DFT results

| formula | space group | system | method | result |
|---|---|---|---|---|
| SrAg2SiO3Se | P1 | - | r2SCAN | ρ_calc 5.541 g/cm^3; mean nearest-neighbour (NN) spacing 1.996 Å; length of lattice vector a 4.942 Å; b 4.959 Å; unit-cell parameter c 6.354 Å; average distance from the O site to its first coordination shell 1.602 Å |
| ordered AlP₀.₂As₀.₆Sb₀.₂ | C222 | C2-type order, 40% pairs of dissimilar atoms | mBJ | average electron effective mass 0.33 m_e |
| Ba₂MnPtN | P4/mmm | at 4 GPa | PBEsol | electronic density of states near the Fermi level (within about 0.4 eV) 0.547 states/eV per atom |
| CaV₂O₆ | C2/m | - | B3LYP | theoretical energy band gap 4.15 eV |
| AgMnSi | P4/nmm | - | HSE06 | theoretical energy band gap 0.00 eV |
| ordered Hf₀.₂Zr₀.₈SeTe | P3m1 | - | rev-vdW-DF2 | atomic volume 27.5 Å³/atom |
| Pt₄AuCu₅ | P4/mmm | - | EAM (force field) | G_Hill 49.60 GPa; E_Hill 136.1 GPa; elastic modulus C11 266.6 GPa; elastic modulus C12 121.1 GPa; elastic modulus C13 158.9 GPa; elastic modulus C33 194.1 GPa |
| WMoSi₃C₅ | R3m | - | SCAN+rVV10 | electronic density of states near the Fermi level (within about 0.2 eV) 0.313 states/eV per atom |